Within rigid-ion Morse (force field), Mn2NiO3 in P-3m1 (-2.4% uniaxial strain along [0001]) is found to have a volume of 10.2 Å³ per atom.
Within PBE, Hf2TaNbC4 in P2/m is found to have a density of states within about 0.4 eV of the Fermi level of 0.287 states/eV per atom.
Within PBEsol, ScNbO$_{4}$ in Cmmm (ε$_{biax}$ = +2.4% in the (010) plane) is found to have a mean electron mass of 0.82 electron masses.
Within MACE-MPA-0 (machine-learned potential), ZrSiC2 in P63mc (remark: without LO-TO splitting) is found to have a top optical phonon of 659 cm⁻¹.
Within LDA, Sn$_{3}$Ge$_{8}$C in Pm is found to have a lattice constant a of 7.038 Å, a lattice constant b of 3.945 Å, a lattice constant c of 9.807 Å, a density of 5.788 g/cm³, a mean distance to the nearest neighbour of 2.333 Å and a β of the conventional cell of 90.77 °.
Within PBE, Ca2Mg4AsBi3 in Cm is found to have a lattice constant a of 17.19 Å, a lattice constant b of 4.686 Å, a lattice constant c of 8.116 Å, a density of 5.056 g/cm³, a mean distance to the nearest neighbour of 2.902 Å and a β of the conventional cell of 118.0 °.
Within PBEsol, PbTiO3 in Pm-3m (on the lattice of PbZrO3) is found to have a theoretical smallest direct gap of 1.692 eV.
Within r2SCAN, a sheet of SnGeSb4Se8 is found to have an electron affinity of 4.70 eV.
ordered In$_{0.5}$Ga$_{0.5}$Te in P3m1 was studied in HSE06@PBE, where its theoretical smallest direct gap equals 0.848 eV.
AuVOSe in Pmm2 was studied in HSEsol, where its largest spin moment on one atom equals 1.739 μB.
LuPtSn$_{2}$ in P4/mmm was studied in PET-OMat-S (machine-learned potential) (remark: without LO-TO splitting), where its top optical phonon equals 163 cm⁻¹.
Within r2SCAN, Sr$_{4}$Fe$_{4}$O$_{11}$ in Cmmm is found to have a longest distance from Sr to its first shell of neighbours of 2.959 Å.
Within LDA+U, PbMnI₄ (lead manganese iodide) in R3̄m, rhombohedral (+1% biaxial strain in the (0001) plane, other dimensions held) is found to have a net moment of 0.83 μB per atom.
Within r2SCAN+rVV10, ordered SnS$_{0.5}$Se$_{0.5}$ in R$\bar{3}$m (fixed Pb$_{2}$SSe cell) is found to have a lowest optical phonon at the zone centre (negative if imaginary) of -90.57 cm⁻¹.
Sr2IrPdO6 in I4/m was studied in PBE, where its energy of formation equals -1.51 eV per atom.
Zr$_{2}$CB in P4/mmm was studied in PBEsol, where its elastic Debye temperature equals 619.4 K.
In$_{7}$P in P$\bar{6}$m2 was studied in PBE (remark: doubtful), where its density of states within about 0.2 eV of the Fermi level equals 0.535 states/eV per atom.
CuGe$_{3}$Te$_{4}$ in Cmmm (under uniaxial strain of -0.8% in the [001] direction) was studied in LDA, where its volume equals 23.5 Å³ per atom.
Within PET-OMat-S (machine-learned potential), ordered In$_{0.8}$Al$_{0.2}$Sb in R3m is found to have a lowest optical phonon at the zone centre (negative if imaginary) of 22.19 cm⁻¹.
Within PBE, ordered Sn$_{0.5}$Ge$_{0.25}$Si$_{0.25}$ in P3m1 (ε$_{biax}$ = -0.75% in the (0001) plane) is found to have an energy relative to the unstrained cell of 1.269 meV/atom and a mean in-plane stress, positive in tension of -0.891 GPa.
Within PBEsol, MnNiP in P$\bar{6}$2m (ε$_{biax}$ = +1.6% in the (10$\bar{1}$0) plane) is found to have a density of states within about 0.2 eV of the Fermi level of 0.604 states/eV per atom, a spin polarisation near the Fermi level of -61.01 %, a largest spin moment on one atom of 2.331 μB, an energy relative to the unstrained cell of 5.306 meV/atom and a mean in-plane stress, positive in tension of 4.885 GPa.
Within rigid-ion Morse (force field), ilmenite-type ZnSnO3 in R-3 (+1.5% biaxial strain in the (0001) plane) is found to have a lowest optical phonon at the zone centre (negative if imaginary) of 117.8 cm⁻¹.
A sheet of Bi3SbTe6 was studied in PBE (remark: doubtful: it includes the strain energy of another functional's geometry), where its energy of formation equals -0.19 eV per atom.
Nb$_{2}$Ti$_{3}$N$_{5}$ in I4/mmm (under uniaxial strain of +3% in the [100] direction) was studied in PBEsol, where its density of states within about 0.2 eV of the Fermi level equals 0.448 states/eV per atom, its energy relative to the unstrained cell equals 10.97 meV/atom and its uniaxial stress, positive in tension equals 11.46 GPa.